[DFT (PBEsol)] hexagonal-diamond germanium in P63/mmc, +3.6% biaxial strain parallel to (10-10), zero out-of-plane strain: minimum optical phonon frequency ω_min at the Γ point (imaginary modes negative) = 55.12 cm^-1
[r2SCAN meta-GGA] titanium in P6/mmm, 8 GPa: minimum optical phonon frequency ω_min at the Γ point (imaginary modes negative) = 159.3 cm^-1
[PET-OMat-S (machine-learned potential)] SrMn2Si2 in P4mm: minimum optical phonon frequency ω_min at the Γ point (imaginary modes negative) = 86.19 cm^-1
[MACE-MPA-0 (machine-learned potential)] TaTiN2 in P-6m2: minimum optical phonon frequency ω_min at the Γ point (imaginary modes negative) = 177.5 cm^-1
[DFT (PBEsol)] gallium orthotantalate in P2/c, in the InTaO4 lattice: minimum optical phonon frequency ω_min at the Γ point (imaginary modes negative) = 27.73 cm^-1, average ε∞ = 5.356, direction-averaged n(0) = 2.314
[DFT (PBE)] lanthanum orthotantalate in P-4m2, in the YTaO4 lattice: minimum optical phonon frequency ω_min at the Γ point (imaginary modes negative) = -183.1 cm^-1
[DFT (PBEsol)] MgScTe2I in I-4m2: minimum optical phonon frequency ω_min at the Γ point (imaginary modes negative) = -25.04 cm^-1
[WC] SrSi2 in P-3m1: minimum optical phonon frequency ω_min at the Γ point (imaginary modes negative) = 155.6 cm^-1
[MACE-MPA-0 (machine-learned potential)] ordered Hf0.25Zr0.75S2 in P-4m2: minimum optical phonon frequency ω_min at the Γ point (imaginary modes negative) = -35.84 cm^-1
[PET-OMat-S+D3(BJ) (machine-learned potential)] rubidium hydroxide in Cmcm, (001) biaxial strain, ε = -1%: minimum optical phonon frequency ω_min at the Γ point (imaginary modes negative) = -221.7 cm^-1
[DFT (PBEsol)] ordered AlP0.5As0.5 in P3m1, uniaxially strained by -0.8% along [0001]: minimum optical phonon frequency ω_min at the Γ point (imaginary modes negative) = 81.09 cm^-1, average ε∞ = 8.944
[MACE-MPA-0 (machine-learned potential)] Ag3Cu2PdSn2 in R3m: minimum optical phonon frequency ω_min at the Γ point (imaginary modes negative) = 27.52 cm^-1
[DFT (PBE)] ordered CdTe0.5Se0.5 in P-4m2, (001) biaxial strain, ε = -1.5%: minimum optical phonon frequency ω_min at the Γ point (imaginary modes negative) = 37.36 cm^-1
[PET-OMat-S (machine-learned potential)] GaAl2 in P-3m1, +2.4% biaxial strain parallel to (0001), zero out-of-plane strain: minimum optical phonon frequency ω_min at the Γ point (imaginary modes negative) = 56.57 cm^-1
[SevenNet-0 (machine-learned potential)] EuSrNF in R3m: minimum optical phonon frequency ω_min at the Γ point (imaginary modes negative) = 84.34 cm^-1
[GFN1-xTB (tight binding)] SiSn in Pmma: minimum optical phonon frequency ω_min at the Γ point (imaginary modes negative) = 18.20 cm^-1
[DFT (PBE)] B2 RuAl in Pm-3m, +3% biaxial strain in the (001) plane: minimum optical phonon frequency ω_min at the Γ point (imaginary modes negative) = 283.1 cm^-1
[DFT (PBE)] RbPb2PBr2 in P-6m2, (0001) biaxial strain, ε = -2%: minimum optical phonon frequency ω_min at the Γ point (imaginary modes negative) = 37.44 cm^-1
[DFT-LDA] HfSiN2O in Cc: minimum optical phonon frequency ω_min at the Γ point (imaginary modes negative) = 108.3 cm^-1
[PET-OMAD-S (machine-learned potential)] Sr2CuWS6 in Fm-3m: minimum optical phonon frequency ω_min at the Γ point (imaginary modes negative) = -124.3 cm^-1
[PET-OMat-S (machine-learned potential)] Nb3Co2NiSi3 in P3m1: minimum optical phonon frequency ω_min at the Γ point (imaginary modes negative) = 74.33 cm^-1
[PBE+D3(BJ)] vanadium(IV) sulfide in P-3m1, (0001) biaxial strain, ε = +2.4%: minimum optical phonon frequency ω_min at the Γ point (imaginary modes negative) = 226.4 cm^-1
[PET-OMAD-S (machine-learned potential)] VRe4 in Fmmm: minimum optical phonon frequency ω_min at the Γ point (imaginary modes negative) = -85.98 cm^-1
[GFN1-xTB (tight binding)] w-boron nitride, (10-10) biaxial strain, ε = -1%: minimum optical phonon frequency ω_min at the Γ point (imaginary modes negative) = 456.0 cm^-1